Within AM05, a (101)-oriented tetragonal SnSi₂ surface (I4₁/amd, no. 141) (12.0-Å-thick slab passivated with hydrogen) is found to have an electron affinity (EA) of 3.62 eV.